* MoFePb2O6 in C2/m: Meep, on r²SCAN+U with the gap of HSE06 polarization extinction ratio (PER) of the wire grid at 365 nm 11.3 dB, wire-grid transmittance T at λ = 365 nm 79 %
* Al4IrOs2 in I4/mmm: Meep, on r²SCAN polarization extinction ratio (PER) of the wire grid at 365 nm 36.3 dB, wire-grid transmittance T at λ = 365 nm 62 %
* WNbSi4 in P4/mmm: Meep, on r²SCAN polarization extinction ratio (PER) of the wire grid at 365 nm 62.5 dB, wire-grid transmittance T at λ = 365 nm 58 %
* half-Heusler RhScTe: Meep, on r²SCAN with the gap of HSE06 polarization extinction ratio (PER) of the wire grid at 365 nm 34.0 dB, wire-grid transmittance T at λ = 365 nm 64 %
* NiCoZr2GeSb in I2_12_12_1: Meep, on r²SCAN with the gap of HSE06 polarization extinction ratio (PER) of the wire grid at 365 nm 46.6 dB, wire-grid transmittance T at λ = 365 nm 60 %
* Ta3VMo2Si12 in C222: Meep, on r²SCAN polarization extinction ratio (PER) of the wire grid at 365 nm 60.6 dB, wire-grid transmittance T at λ = 365 nm 58 %
* MnReV2 in Fm-3m: Meep, on r²SCAN polarization extinction ratio (PER) of the wire grid at 365 nm 45.3 dB, wire-grid transmittance T at λ = 365 nm 62 %
* Mn4Si7 in P-4c2: Meep, on r²SCAN+rVV10 with the gap of HSE06 polarization extinction ratio (PER) of the wire grid at 365 nm 26.5 dB, wire-grid transmittance T at λ = 365 nm 65 %
* OsRuLaB2 in F222: Meep, on r²SCAN polarization extinction ratio (PER) of the wire grid at 365 nm 35.3 dB, wire-grid transmittance T at λ = 365 nm 64 %
* ReTaSi4 in P4/mmm: Meep, on r²SCAN polarization extinction ratio (PER) of the wire grid at 365 nm 52.9 dB, wire-grid transmittance T at λ = 365 nm 55 %
* Fe2RuTe3Se3 in Pmn21: Meep, on r²SCAN+rVV10 with the gap of HSE06 (remark: a lower bound) polarization extinction ratio (PER) of the wire grid at 365 nm 67.6 dB
* ordered Sn0.125Ge0.375Si0.5 in I-42m, gap: own, wavelength: 365, period: 100, width: 30, height: 150: Meep, on r²SCAN polarization extinction ratio (PER) of the wire grid at 365 nm 48.5 dB, wire-grid transmittance T at λ = 365 nm 52 %
* V2MnOs in Fm-3m: Meep, on r²SCAN polarization extinction ratio (PER) of the wire grid at 365 nm 43.8 dB, wire-grid transmittance T at λ = 365 nm 62 %
* CoVO4 in P43: Meep, on r²SCAN+U with the gap of HSE06 polarization extinction ratio (PER) of the wire grid at 365 nm 20.5 dB, wire-grid transmittance T at λ = 365 nm 69 %
* Ru2LaSi2 in I4/mmm: Meep, on r²SCAN polarization extinction ratio (PER) of the wire grid at 365 nm 25.5 dB, wire-grid transmittance T at λ = 365 nm 66 %
* half-Heusler HfPdSn in F-43m: Meep, on r²SCAN with the gap of HSE06 polarization extinction ratio (PER) of the wire grid at 365 nm 46.6 dB, wire-grid transmittance T at λ = 365 nm 60 %
* AlGa4CuW2 in P-4m2, gap: HSE06, wavelength: 365, period: 100, width: 30, height: 150: Meep, on r²SCAN polarization extinction ratio (PER) of the wire grid at 365 nm 56.4 dB, wire-grid transmittance T at λ = 365 nm 58 %
* ordered Y2In0.5Al0.5Si2 in P4/m, gap: HSE06, wavelength: 365, period: 100, width: 30, height: 150: Meep, on r²SCAN polarization extinction ratio (PER) of the wire grid at 365 nm 33.3 dB, wire-grid transmittance T at λ = 365 nm 67 %
* AlInLiGeSb in R3m: Meep, on r²SCAN+rVV10 with the gap of HSE06 polarization extinction ratio (PER) of the wire grid at 365 nm 52.5 dB, wire-grid transmittance T at λ = 365 nm 55 %
* AlZn3Ni8Nb4 in Pm-3m: Meep, on r²SCAN polarization extinction ratio (PER) of the wire grid at 365 nm 42.6 dB, wire-grid transmittance T at λ = 365 nm 63 %
* VRe2B in Cmcm: Meep, on r²SCAN polarization extinction ratio (PER) of the wire grid at 365 nm 43.9 dB, wire-grid transmittance T at λ = 365 nm 62 %
* BiAlGaInSb2 in P3m1: Meep, on r²SCAN polarization extinction ratio (PER) of the wire grid at 365 nm 60.6 dB, wire-grid transmittance T at λ = 365 nm 58 %
* SnBi2S4 in Pnma, gap: HSE06, wavelength: 365, period: 100, width: 30, height: 150: Meep, on r²SCAN with the gap of HSE06 polarization extinction ratio (PER) of the wire grid at 365 nm 62.4 dB, wire-grid transmittance T at λ = 365 nm 57 %
* α-tungsten monoboride, gap: HSE06, wavelength: 365, period: 100, width: 30, height: 150: Meep, on PBEsol polarization extinction ratio (PER) of the wire grid at 365 nm 28.5 dB, wire-grid transmittance T at λ = 365 nm 66 %
* WTaSi4 in P4/mmm, gap: HSE06, wavelength: 365, period: 100, width: 30, height: 150: an index that was given by hand (remark: with an index that was given by hand) polarization extinction ratio (PER) of the wire grid at 365 nm 66.0 dB, wire-grid transmittance T at λ = 365 nm 58 %, film RI at 365 nm 3.97, imaginary part of the film's refractive index at 365 nm 2.48
* Ga2Ca5Sb6 in Pbam: Meep, on r²SCAN with the gap of HSE06 polarization extinction ratio (PER) of the wire grid at 365 nm 44.7 dB, wire-grid transmittance T at λ = 365 nm 61 %
* PtIrHfScSb2 in R3m: Meep, on r²SCAN with the gap of HSE06 polarization extinction ratio (PER) of the wire grid at 365 nm 58.1 dB, wire-grid transmittance T at λ = 365 nm 58 %
* Re3H in P-31m: Meep, on r²SCAN polarization extinction ratio (PER) of the wire grid at 365 nm 48.1 dB, wire-grid transmittance T at λ = 365 nm 58 %
* Zr6RuOs2 in I4/mmm: Meep, on r²SCAN polarization extinction ratio (PER) of the wire grid at 365 nm 38.0 dB, wire-grid transmittance T at λ = 365 nm 65 %
* Ag4Li5Sb3 in P31m, gap: HSE06, wavelength: 365, period: 100, width: 30, height: 150: Meep, on r²SCAN polarization extinction ratio (PER) of the wire grid at 365 nm 40.1 dB, wire-grid transmittance T at λ = 365 nm 64 %
* Mg5Ag2Sb4 in I-4, gap: G0W0, wavelength: 365, period: 100, width: 30, height: 150: Meep, on r²SCAN with the gap of G0W0@r²SCAN polarization extinction ratio (PER) of the wire grid at 365 nm 41.7 dB, wire-grid transmittance T at λ = 365 nm 54 %
* chalcopyrite ZnSiSb2: Meep, on r²SCAN with the gap of HSE06 polarization extinction ratio (PER) of the wire grid at 365 nm 44.0 dB, wire-grid transmittance T at λ = 365 nm 59 %